Computed values

At the PBE level, a film with its surfaces parallel to the (001) planes of TiSi2 (~9 Å thick, outermost Ti replaced by Zr) shows a mean distance to the nearest neighbour of 2.564 Å, a height between the outermost atoms of 6.865 Å and a distance from a replaced site to the nearest atom of the rest of the film of 2.736 Å.
At the PBE level, the Se_Hg× defect in Hg3AsSe3SI (space group P6_3mc, hexagonal) (36-atom host supercell) shows a calculated widest gap near the Fermi level of 1.079 eV and a calculated gap between filled and empty levels of 1.079 eV.
According to PBEsol, PtAgPb (space group Imma) has a density of states within about 0.4 eV of the Fermi level of 0.571 states/eV per atom.
According to PBEsol, a film with its surfaces parallel to the (110) planes of FeAl (~8 Å thick, outermost Al replaced by Ti) has a density of states within about 0.2 eV of the Fermi level of 1.044 states/eV per atom, a spin polarisation near the Fermi level of -18.44 % and a largest spin moment on one atom of 1.225 μB.
According to PBE, Sn2Si3CGe4(010) surface (space group Cm, monoclinic) (3.9-Å-thick slab) has an ionization energy of 4.90 eV.
According to LDA, W2MoSi6(100) surface (space group C2/m, monoclinic) (17.6-Å-thick slab) has a density of states within about 0.2 eV of the Fermi level of 0.234 states/eV per atom.
According to PBE+D3(BJ), Hg3AsSe4I (space group P6_3mc, hexagonal) has a lattice constant a of 7.807 Å and a lattice constant c of 9.756 Å. In experiments on it, a = 7.69, c = 9.968 Å (hexagonal).
At the PET-MAD-S 1.6 (machine-learned potential) level, Be6Te5S (space group Cm, monoclinic) shows a formation energy of -0.56 eV per atom.